DFT results

| compound | space group | case | theory | remark | result | expt. |
|---|---|---|---|---|---|---|
| As2MgP2 | #14 | - | BEEF-vdW | - | G_VRH 30.97 GPa; VRH Young's modulus 76.75 GPa; maximum zone-centre phonon frequency ω_max of the modelled cell 408.4 cm⁻¹; ΔH_mix relative to MgP4 (P21/c) and MgAs4 (P21/c) 46.02 meV/atom; Hill-averaged Poisson ratio 0.239; v_L (polycrystal) 5.066 km s⁻¹ | - |
| AsSeTlZn | #160 | - | PET-OMat-S (machine-learned potential) | - | V/N 28.1 Å³/atom | - |
| AuBr3Cs2Rb2 | #65 | - | DFT (PBEsol) | - | v_L (polycrystal) 2.195 km s⁻¹; isotropic aggregate V_S 1.183 km s⁻¹; Θ_D (elastic) 111.9 K | - |
| Ba4BiBrTe2 | #139 | - | PET-OMat-S (machine-learned potential) | - | V/N 44.4 Å³/atom | - |
| iodine trifluoride (IF3) | #36 | at 4 GPa | HSE06+D3(BJ) | - | computed smallest direct gap 2.819 eV | - |
| Cd5HgO6 | C2/m | - | r2SCAN-L | - | computed band gap 0.00 eV | - |
| BCu2GaSe4 | #82 | - | WC | - | electron effective mass 0.10 m_e | - |
| Eu2HfP4Zr | #10 | - | DFT (PBEsol) | not the ground state; without LO-TO splitting | highest Γ-point phonon frequency 329 cm⁻¹ | - |
| BaBS3 | P1 | - | r2SCAN meta-GGA | - | V/N 25.8 Å³/atom | - |
| P2PbSi | #122 | - | r2SCAN meta-GGA | without LO-TO splitting | highest Γ-point phonon frequency 491 cm⁻¹ | - |
| cubic zinc telluride | - | +3% shear strain between [001] and [110] | r2SCAN meta-GGA | - | static dielectric constant κ 10.5 | unstrained ZnTe (F-43m): static permittivity 9.86 (298 K) |
| zinc-blende MgSe | F-43m | - | DFT (PBEsol) | without LO-TO splitting | highest Γ-point phonon frequency 270 cm⁻¹ | - |
| B2GaP3 | #156 | - | SevenNet-0 (machine-learned potential) | - | lowest zone-centre optic mode frequency (negative when imaginary) 104.6 cm⁻¹ | - |
| HgZnTe2 | I-42d | - | DFT-LDA | - | V/N 30.1 Å³/atom | - |
| BaGeP2Se8 | C2/m | - | DFT (PBEsol) | - | computed band gap 0.00 eV | - |
| CdCu2Zn4 | I4/mmm | - | PET-OMAD-S (machine-learned potential) | without LO-TO splitting | highest Γ-point phonon frequency 259 cm⁻¹ | - |
| S2Se2VW | #156 | - | rVV10 | - | V/N 19.6 Å³/atom | - |
| Mo3Pb | Pm-3n | - | WC | - | E_f 0.37 eV per atom | - |
| CdMgS4Zn2 | #160 | -1.2% uniaxial strain along [11-20] | mBJ | - | computed smallest direct gap 3.138 eV | - |
| NiRu5 | #187 | +3.6% uniaxial strain along [1-100] | PET-OMat-S (machine-learned potential) | - | lowest zone-centre optic mode frequency (negative when imaginary) 82.49 cm⁻¹ | - |
| zinc iodide (ZnI2) | #164 | on the lattice of ZnAt2 | r2SCAN+D3(BJ) | without LO-TO splitting | highest Γ-point phonon frequency 151 cm⁻¹ | - |
| Ag2GaZn | #65 | - | DFT (PBEsol) | - | V/N 15.8 Å³/atom | - |
| NiLa3O | Pm-3m | - | r2SCAN meta-GGA | without LO-TO splitting | highest Γ-point phonon frequency 386 cm⁻¹ | - |
| Mg4O8SiSn | #216 | - | r2SCAN meta-GGA | - | mean κ_lat (T = 300 K) 11.49 W m⁻¹ K⁻¹; isotopically pure lattice thermal conductivity κ_pure at 300 K, averaged over x, y and z 11.74 W m⁻¹ K⁻¹ | - |
| Ga2OTi6 | #225 | - | DFT (PBEsol) | - | V/N 14.4 Å³/atom | - |
| GeSi | #115 | - | HISS | - | computed smallest direct gap 1.329 eV | - |
| Ag2MgSr | #166 | - | MACE-MPA-0 (machine-learned potential) | without LO-TO splitting | highest Γ-point phonon frequency 215 cm⁻¹ | - |
| beta-tin | - | +0.5% uniaxial strain along [100] | DFT (PBEsol) | - | electronic density of states near the Fermi level (within about 0.2 eV) 0.467 states/eV per atom; ⟨v_F⟩ 12.79 10⁵ m/s; E(ε) − E(0) 0.060 meV/atom; tension-positive uniaxial stress 0.106 GPa | - |
| BaBiPZn2 | #22 | - | r2SCAN+SOC | - | electronic density of states near the Fermi level (within about 0.4 eV) 0.247 states/eV per atom | - |
| AuIn | #194 | - | r2SCAN meta-GGA | - | ab-plane electron-phonon resistivity at 300 K 10.53 uOhm cm; phonon resistivity ρ_ph parallel to c at T = 300 K 14.33 uOhm cm; electron-phonon interaction constant lambda 0.667; electron mean free path at 300 K 9.042 nm | - |
| AlB2GaIn2N6 | #1 | - | M06-SX | - | computed band gap 3.16 eV | - |
| Ag2Br2HgI2 | #1 | - | WC | doubtful: it includes the strain energy of another functional's geometry | E_f -0.42 eV per atom | - |